First-principles data

## IrTi (No. 63)
GGA-PBEsol results
bulk modulus: 248 GPa